Computed values

We ran r²SCAN on tetragonal Al2 Y3 Zn1(100) surface (space group No. 123) (a half-occupied layer of ZnAl2 termination above 3 Y) and found that its half the trace of the surface stress tensor (tensile positive) is 0.7 N/m.

When the (101) surface of Zr2TiAg (space group P4/mmm) (ending in half a plane of Ti over Zr) is calculated with r²SCAN, the half the trace of the surface stress tensor (tensile positive) is 2.0 N/m.

We ran r²SCAN on the (100) surface of EuIrSi3 (space group I4mm) (ending in EuIrSi3 over EuIrSi3) and found that its half the trace of the surface stress tensor (tensile positive) is 1.8 N/m.

We ran r²SCAN on orthorhombic C2 Ni1 Ti4(130) surface (space group No. 63) (TiNi termination above 2 Ti) and found that its half the trace of the surface stress tensor (tensile positive) is 2.2 N/m.

We ran r²SCAN on tetragonal Ag2 Cu1 S4 Sb1(110) surface (space group No. 121) (a half-occupied layer of Ag2S2 termination above CuSbS2) and found that its half the trace of the surface stress tensor (tensile positive) is 0.3 N/m.

We ran r²SCAN on monoclinic Cu2 Sc2 Zn3(010) surface (space group No. 12) (Cu2 Sc2 Zn3 termination above Cu2 Sc2 Zn3) and found that its half the trace of the surface stress tensor (tensile positive) is 0.7 N/m.

We ran r²SCAN on the (0001) surface of B82-Zr2Al (space group P63/mmc) (ending in half a plane of Zr over ZrAl) and found that its half the trace of the surface stress tensor (tensile positive) is 1.2 N/m.

When α-ZnSO4(100) surface (a half-occupied layer of Zn termination above 3 O) is calculated with r²SCAN, the half the trace of the surface stress tensor (tensile positive) is -1.4 N/m.

When triclinic Co2 O12 Y5(010) surface (space group No. 1) (2 Y termination above 4 O) is calculated with r2SCAN+U, the half the trace of the surface stress tensor (tensile positive) is 0.0 N/m.

We ran r2SCAN+rVV10 on orthorhombic Cs1 Te3 Tm1 Zn1(011) surface (space group No. 63) (Zn termination above Te) (remark: 4f levels left out) and found that its half the trace of the surface stress tensor (tensile positive) is 0.2 N/m.

We ran r²SCAN on monoclinic Cu5 S7 Sn2(20-1) surface (space group No. 5) (a half-occupied layer of Cu termination above S) and found that its half the trace of the surface stress tensor (tensile positive) is -0.1 N/m.

We ran r²SCAN on monoclinic As1 Ca1 O5 Sc1(110) surface (space group No. 15) (O termination above CaOAs) and found that its half the trace of the surface stress tensor (tensile positive) is 1.2 N/m.